First-principles data

Within r²SCAN+rVV10, C12H18ClIrO (P-1) is found to have a hole mass mh at 6 degrees from [11−1] of 7.0 m₀, a hole mass mh at 19 degrees from [101] of 13 m₀ and an effective hole mass at 26 degrees from the direction perpendicular to the a–c plane of 44 m₀.
Ac1 O6 Pu1 Rh1 (P312) was studied in r²SCAN, where its m* of holes parallel to the (001) plane equals 4.1 m₀ and its effective hole mass along the crystallographic c axis equals 8.2 m₀.
O12 P4 V1 (P21) was studied in r²SCAN+U, where its hole effective mass along a equals 2.1 m₀ and its b-axis hole effective mass equals 10 m₀.
Rb2IBr (R-3m) was studied in r²SCAN+rVV10, where its m* of holes parallel to the (001) plane equals 2.6 m₀ and its effective hole mass along the crystallographic c axis equals 19 m₀.
C3H12Ga2N2Se7 (P21) was studied in r²SCAN+rVV10, where its b-axis hole effective mass equals 1.5 m₀, its effective mass of holes at 2° to the a-axis equals 3.4 m₀ and its hole effective mass at 2° from the normal to the ab plane equals 24 m₀.
Cr1 Mn3 O8 (P63mc) was studied in r²SCAN+U, where its m* of holes parallel to the (001) plane equals 5.2 m₀ and its effective hole mass along the crystallographic c axis equals 5.6 m₀.
KIn3S5 (C2/m) was studied in r²SCAN, where its effective mass of holes at 7° to the a-axis equals 0.86 m₀, its b-axis hole effective mass equals 1.6 m₀ and its hole effective mass at 7° from the normal to the ab plane equals 5.5 m₀.
Within r²SCAN+rVV10, defect chalcopyrite HgGa2Se4 (I-4) is found to have a m* of holes parallel to the (001) plane of 0.69 m₀ and an effective hole mass along the crystallographic c axis of 0.73 m₀.
Within r²SCAN+rVV10, (NH4)2C6O8N6 (C2/m) is found to have a hole mass mh at 16 degrees from [10−1] of 0.99 m₀, a b-axis hole effective mass of 1.4 m₀ and a hole mass mh at 31 degrees from [101] of 2.5 m₀.
Within r²SCAN+rVV10, C4H8ClF2NO2 (P21/c) is found to have a hole effective mass along a of 15 m₀.
Within r²SCAN, RbKMgH4 (Cmcm) is found to have an effective hole mass along the crystallographic c axis of 1.2 m₀, a hole effective mass along a of 1.4 m₀ and a b-axis hole effective mass of 18 m₀.
Ag1 Br4 Fe1 Tl1 (I-4) was studied in r²SCAN+U+rVV10, where its m* of holes parallel to the (001) plane equals 2.1 m₀ and its effective hole mass along the crystallographic c axis equals 3.3 m₀.
Cr5 Na1 Se8 (C2/m) was studied in r²SCAN, where its hole mass mh at 15 degrees from [10−1] equals 0.44 m₀, its b-axis hole effective mass equals 1.8 m₀ and its hole mass mh at 26 degrees from [101] equals 7.6 m₀.
Within r²SCAN+U, Mg1 O12 P3 Ti1 W1 (Cc) is found to have an effective mass of holes at 6° to the c-axis of 28 m₀.
Within r²SCAN+U, Mn1 O6 Pd3 (Cmmm) is found to have a hole effective mass along a of 1.6 m₀, an effective hole mass along the crystallographic c axis of 1.8 m₀ and a b-axis hole effective mass of 13 m₀.
Within r²SCAN, Ga2 P2 Sr1 (P2/m) is found to have an effective mass of holes at 12° to the a-axis of 0.22 m₀, a b-axis hole effective mass of 0.67 m₀ and a hole effective mass at 12° from the normal to the ab plane of 1.2 m₀.
Within r²SCAN+U+rVV10, Cl4 Li1 Ni1 (P-1) is found to have an effective mass of holes at 27° to the a-axis of 1.5 m₀, a hole mass mh at 3 degrees from [011] of 3.0 m₀ and a hole mass mh at 13 degrees from [1−11] of 7.0 m₀.
Br1 F3 Mn2 (P-3m1) was studied in r²SCAN+U+rVV10, where its m* of holes parallel to the (001) plane equals 3.5 m₀ and its effective hole mass along the crystallographic c axis equals 4.6 m₀.
Within r²SCAN+rVV10, Cl5 Cs4 Ga1 (I4) is found to have a m* of holes parallel to the (001) plane of 34 m₀ and an effective hole mass along the crystallographic c axis of 1.1 m₀.
Within r²SCAN, Cs2Li3GaS4 (Ibam) is found to have an effective hole mass along the crystallographic c axis of 1.8 m₀, a hole effective mass along a of 2.5 m₀ and a b-axis hole effective mass of 3.6 m₀.
H1 Li2 Mn1 O8 P2 (P21) was studied in r²SCAN+U, where its hole effective mass at 5° from the normal to the ab plane equals 3.3 m₀, its b-axis hole effective mass equals 5.6 m₀ and its effective mass of holes at 5° to the a-axis equals 9.7 m₀.
Hg1 Nd1 Rb1 Te3 (Cmcm) was studied in r²SCAN+rVV10, where its hole effective mass along a equals 0.18 m₀, its effective hole mass along the crystallographic c axis equals 1.4 m₀ and its b-axis hole effective mass equals 1.5 m₀.
Sn1 Te1 (Pnma) was studied in r²SCAN+rVV10, where its b-axis hole effective mass equals 0.17 m₀, its effective hole mass along the crystallographic c axis equals 0.19 m₀ and its hole effective mass along a equals 0.94 m₀. Measurements on Sn1 Te1 (Fm-3m) find a hole mass of 0.125 m_e (3.6e+20 carriers per cm³, cyclotron mass, <111> pockets, p-type, Shubnikov-de Haas) and a hole mass of 0.07 m_e.
O32 V25 (P1) was studied in r²SCAN+U, where its m*h (∥ [01−1]) equals 18 m₀.
C14H16AlNS2 (P-1) was studied in r²SCAN+rVV10, where its effective mass of holes at 2° to the a-axis equals 3.2 m₀, its hole effective mass at 2° from the normal to the ab plane equals 10 m₀ and its hole effective mass perpendicular to the ac plane equals 47 m₀.
Within r²SCAN, TlHgRhF6 (P312) is found to have a m* of holes parallel to the (001) plane of 4.5 m₀ and an effective hole mass along the crystallographic c axis of 3.5 m₀.
C11H8BrN3O (P-1) was studied in r²SCAN+rVV10, where its hole mass mh at 13 degrees from [111] equals 2.7 m₀, its hole mass mh at 18 degrees from [1−10] equals 4.9 m₀ and its hole mass mh at 6 degrees from [01−1] equals 11 m₀.
Cr1 F8 In2 Ti1 (P-1) was studied in r²SCAN+U+rVV10, where its effective hole mass along the crystallographic c axis equals 0.85 m₀ and its effective mass of holes at 2° to the a-axis equals 2.8 m₀.
Within r²SCAN, Sr2AuF6 (Cmce) is found to have an effective hole mass along the crystallographic c axis of 46 m₀ and a b-axis hole effective mass of 50 m₀.
F7 Na1 Pu2 (R-3m) was studied in r²SCAN, where its m* of holes parallel to the (001) plane equals 25 m₀.
Within r²SCAN+rVV10, KHg(CN)2Cl·H2O (Pnma) is found to have a b-axis hole effective mass of 0.59 m₀ and a hole effective mass along a of 0.61 m₀.
Ba1 Cr1 O6 W1 (C2) was studied in r²SCAN+U, where its effective mass of holes at 15° to the a-axis equals 4.1 m₀, its b-axis hole effective mass equals 4.6 m₀ and its hole effective mass at 15° from the normal to the ab plane equals 13 m₀.